With rev-vdW-DF2, we obtain for the reaction CH* → C* + H* on Mo(110) (remark: this method missed its lab check) an Ea from the adsorbed reactant of 1.11 eV.
Calculations on the reaction HfCp2Me2 → Hf(C5H5)2Me* + Me* (HfCp2Me2 = bis(cyclopentadienyl)dimethylhafnium) on amorphous Ta2O5 with 4.7 OH per nm² (1.27 nm² cell) with HSE06-D3(BJ)//r2SCAN+rVV10 (remark: r2SCAN+rVV10 missed its lab check on barriers; one patch of a glass that a learned potential made; the slab has a lower form) yield a reaction barrier from the adsorbed state of 0.87 eV and an apparent activation energy relative to the separated reactants of -0.71 eV.
With r2SCAN on r2SCAN+rVV10 geometries, we obtain for a C atom (in C2H4O2; bonded to 2 O and C, and to Si of the surface) of reacted acetic acid (inserted into a surface Si-Si bond) on F–Si(100)(2×1) with one Si–F bond per dimer atom (coverage 0.85 per nm²) (remark: other products may be lower) a ground-state q_Bader(C) of 0.41 e, a Bader charge of C with the core hole (hole charge included) of -0.28 e and an adsorbate Bader electron gain in the core-hole state (overstates charge transfer) of 0.36.
With HSE06 on r2SCAN geometries, we obtain for an O atom (neighbours Ga at 1.83 Å (which has 4 O), Ga at 1.90 Å (5 O), Ga at 1.94 Å (5 O); H at 2.26 Å; 2.26 Å from the defect) at interstitial H (charge 0; as H on metal; nearest metals Ga at 2.1 Å, Ga at 2.1 Å, Ga at 2.6 Å, Ga at 3.0 Å and Ga at 3.1 Å) in amorphous In-Ga-O with In:Ga = 1:5 (remark: a learned potential made the glass; this form is never the stable one in HSE06) an isotropic ¹⁷O hyperfine constant a_iso of -26.4 MHz, a principal ¹⁷O HFCC (smallest in magnitude) of -13.2 MHz, a principal ¹⁷O HFCC (middle in magnitude) of -13.9 MHz and a ¹⁷O hyperfine tensor eigenvalue of greatest magnitude of -52.1 MHz.
With transition-state theory on rev-vdW-DF2//r2SCAN+rVV10, we obtain for the reaction Ru(EtCp)(dmpd) → C14H19Ru* + H* (by C-H scission; Ru(EtCp)(dmpd) = (2,4-dimethylpentadienyl)(ethylcyclopentadienyl)ruthenium) at a full inhibitor layer of butanethiol (bound by BuSH → C4H9S* + ½ H2; 5.7 per nm²), less one molecule per cell, on clean (0001) facet of Ru (1.57 nm² cell, gas at 10 Pa) (remark: not checked against measurements; a higher saddle may lie on the way; assumes that the H is carried off; with estimated vibrations) a log10(net TOF / s⁻¹) at 150 °C, without competing reactions of -25.5, a log10(net TOF / s⁻¹) at 250 °C, without competing reactions of -20.9 and a log10(net TOF / s⁻¹) at 350 °C, without competing reactions of -17.7.
Calculations on the reaction Ir(C2H4)2Cp(g) + 5/4 (CH3)3CNH2(g) → Ir(s) + 51/8 C2H4(g) + 5/4 HCN(g) with optB88-vdW//rev-vdW-DF2 (remark: this method missed its lab check, putting depositions too far uphill) yield a ΔE_elec of reaction of 4.63 eV, a free energy change of the reaction at 200 °C, 1 bar of each gas of -0.09 eV, a free energy change of the reaction at 300 °C, 1 bar of each gas of -0.96 eV and a free energy change of the reaction at 400 °C, 1 bar of each gas of -1.83 eV.
Calculations on an O atom (bonded to 1 In and 2 Ga; 3.15 Å from the defect) at interstitial H (charge -1; as a hydroxyl; nearest metals Zn at 2.3 Å, Ga at 2.4 Å, Ga at 2.4 Å, In at 2.8 Å and In at 2.9 Å) in amorphous phase of In-Ga-Zn-O with 2:2:1 cation stoichiometry with HSE06 on r2SCAN geometries (remark: such values missed their lab check; a learned potential made the glass; it may ionize in a larger cell; metals trap two of the electrons, and in HSE06 such forms are almost never as stable as charge +1) yield a C_Q (e²qQ/h) of ¹⁷O of 5.73 MHz.
Calculations on the θ-CuAl2 (101)[010] STGB with interstitial F (1.08 solute atoms per nm²) with PBEsol + Landauer transport (remark: the same calculation in r2SCAN missed its lab check on pure metals' clean boundaries; a lower structure of the clean boundary exists; may not be converged) yield a ΔγGB (specific resistance change from the clean GB) of 0.075 fΩ m², a specific resistance of 0.712 fΩ m², a mean reflection coefficient for electrons of 41.9 % and a ballistic Landauer conductance per unit area of 0.5879 ×10¹⁵ S/m².
With PW6B95-D3(BJ)//ωB97X-D3(BJ), we obtain for the gas-phase oxygen transfer RhCl(CO)2 + N2O → RhOCl(CO)2 + N2 (remark: the same calculation in ωB97M-V missed its lab check on transition metals' reaction enthalpies) a ΔH_rxn at 298 K of -41.1 kJ/mol.
Calculations on the electron-induced fragmentation of gas-phase ScCl into Cl⁺, a neutral scandium atom and 2 outgoing electrons with PBE0-D3(BJ)//ωB97X-D3(BJ) (remark: not checked against measurements; a ground state's spin is unsure) yield a thermochemical threshold Eth(0 K) of 17.62 eV.
Calculations on the first activated complex in the rupture of the Ga–As linkage of Ga(OH)2(H2O)-AsH2 (cluster representing GaAs) by H2O with the participation of NH3 in the aqueous phase (3 further explicit waters, etchant at 1 mol/L, hydrolysis; at this point: H transfer) with B3LYP-D4/C-PCM yield a d(Ga–As) for the bond to the leaving group of 2.450 angstrom and a magnitude of the imaginary vibrational frequency of 310 cm^-1.
With DFT (LDA), we obtain for polar orthorhombic (Pca21) HfO2 with Ca on 6.25% of the cation sites and compensating vacancies on 3.12% of the O sites ((001) film at 0% biaxial strain, one quasi-random Hf30Ca2O62 cell, single domain, axis 1 the long one and 3 along the polarization as counted from fluorite) (remark: not checked against measurements) an elastic constant C11 of 389 GPa, an elastic constant C22 of 382 GPa, an elastic constant C33 of 384 GPa, an elastic constant C23 of 134 GPa, an elastic constant C13 of 133 GPa and an elastic constant C12 of 162 GPa.